{"compound": "clean monoclinic WO₃(001) surface", "system": "etch step F2(g) → F (on 1 O) + F (on 1 W) (F2 breaking its F-F bond), 1.08 nm² cell", "method": "r²SCAN+rVV10", "F-F interatomic distance at the saddle point, a bond the reaction breaks [Å]": 1.60, "lower-bound estimate of the imaginary harmonic frequency at the transition state [cm-1]": 119}